- Eu2Cu2SiAs (Pc): r2SCAN meta-GGA density 7.10 g/cc, energy relative to competing phases 90 meV atom⁻¹, cohesive energy of the solid 3.99 eV atom⁻¹, N(EF) 0.82 per eV per atom
- BeSiO₃ (Cc, No. 9): HSE06 hybrid DFT theoretical minimum direct band gap 7.53 eV
- FeRbF₃ (Cmmm, No. 65): r²SCAN linear response mean-field T_N from linear-response exchange constants 242 K
- dreyerite (VBiO₄): HSE06 hybrid DFT theoretical energy band gap 3.67 eV
- ordered Rb₀.₇₅K₁.₂₅Be₂O₃ (R3, No. 146): r²SCAN+rVV10 net magnetization 0.00 μB/atom
- Li2AlCrO4 (P2/m), double counting: following, kelvin: 600: PBEsol+DMFT at 600 K proportion of states on the magnetic ions at the poorer edge of the DMFT band gap, defined as 0 if the gap is absent or set by a broad band 80 %, DMFT lasting moment m averaged over the Cr sites 2.9 μB
- CeSi₂ (Cmcm, No. 63): r2SCAN meta-GGA net magnetization 0.00 μB/atom
- BiAcRa₂O₆ (R3̄, No. 148): r²SCANh theoretical minimum direct band gap 3.83 eV, density 9.02 g/cc, energy relative to competing phases -77 meV atom⁻¹
- Ga2ZrO4 (P2/m): r2SCAN meta-GGA mean atomic volume 14.4 Å^3/atom
- BaCoO2 (Imma): r2SCAN meta-GGA E_f -1.87 eV atom⁻¹
- Rb2Te5 (Cmcm): r²SCAN+rVV10 E_f -0.64 eV atom⁻¹
- NaIrB (P63/mmc): r2SCAN meta-GGA E_f -0.18 eV atom⁻¹